DFT results

When a (101) slab of orthorhombic Ni2Si in #62 (outer planes as cut: Si/Si/Ni/Ni at depths of 0.0/0.8/1.1/1.4 Å, axes: 5.0 × 3.7 × 7.0 Å) is calculated with RPBE//rev-vdW-DF2 (remark: not checked against measurements), the surface energy (at mid-range chemical potentials) is 1.79 J/m2. We ran ωB97M-V/SMD//B3LYP-D4 on the Si(NHSiH3)(OSiH3)(OH)-NHSiH3 + OH⁻ reaction in water (Si–N cleavage, silicon oxynitride cluster model) (3 additional explicit H₂O, etchant at 1 mol L⁻¹, associative reaction path) (remark: this method missed its lab check; ωB97M-V's Si-N barriers are far below those from measured etch rates) and found that its gas-phase electronic part of the Gibbs energy barrier at 25 °C is 14.3 kJ/mol, its continuum solvation part of the Gibbs energy barrier at 25 °C is 33.0 kJ/mol, its zero-point part of the Gibbs energy barrier at 25 °C is -7.5 kJ/mol, its thermal enthalpy part of the Gibbs energy barrier at 25 °C is -0.7 kJ/mol and its entropic (-TΔS) part of the Gibbs energy barrier at 25 °C is 0.7 kJ/mol. We ran ωB97M-V/SMD//B3LYP-D4 with no outer waters on [Sn(C2O4)(OH)2(H2O)2] (solvent: water) (octahedral, singlet, ligand bound by 2 carboxyl O; ligand, in any protonation state: oxalate) and found that its HOMO energy is -10.369 eV, its LUMO energy (may be a diffuse state) is 0.115 eV, its continuum solvation energy is -235.7 kJ/mol and its dipole moment is 16.94 D. When a Zn atom (bonded to 4 O; 2.96 Å from the defect) at interstitial H (charge -1; as H on metal; nearest metals Zn at 1.6 Å, Zn at 1.9 Å, In at 2.9 Å, Zn at 3.0 Å and Zn at 3.0 Å) in amorphous In-Zn-O with In:Zn = 1:3 is calculated with r2SCAN (remark: not checked against measurements; a learned potential made the glass; usually not the lowest form at this charge; without the cell's charged background, about 0.2 eV higher per unit of positive charge; with the core hole its sign may differ), the initial-state Zn 1s binding-energy shift (relative to its element's mean in the defect-free film) is 0.07 eV and the initial-state Zn 1s binding-energy shift (relative to the same atom without the defect) is -0.09 eV. When a single Co adatom on Ru(0001) covered by one pseudomorphic Pt layer is calculated with PBEsol (remark: the same calculation in r2SCAN+rVV10 missed its lab check on metal adatoms; the added element's arrangement is assumed), the adsorption energy from the free atom (negative if bound) is -3.806 eV. When an inhibitor layer of bis(dimethylamino)dimethylsilane (bound by SiMe2(NMe2)2 + H* → SiC4H12N* + C2H7N) on non-crystalline HfO2 with 6.7 surface OH groups per square nanometer (1.19 nm² supercell) is calculated with r2SCAN+rVV10 (remark: this method missed its lab check on layers' densities and losses; one patch of a glass that a learned potential made; sensitive to the site; the full layer is bonded otherwise than a lone molecule), the reaction energy per added molecule (from 0.8 to 1.7 per nm²) is -1.28 eV and the reaction energy per added molecule (from 1.7 to 2.5 per nm²) is -0.66 eV. We ran r2SCAN-D4//PBE0-D3(BJ) on the gas-phase reaction Ta(CH2SiMe3)Cl4 → TaCl4 + CH2SiMe3 and found that its bond dissociation enthalpy at 298 K is 236.2 kJ/mol. We ran scalar-relativistic ωB97M-V on the isolated neutral Sb–W diatomic system (lowest-energy electronic solution found, head-on encounter, energy as E_CM) (remark: not checked against measurements) and found that its distance of closest approach (at 300 eV) is 0.993 Å, its distance of closest approach (at 1000 eV) is 0.744 Å and its distance of closest approach (at 3000 eV) is 0.549 Å.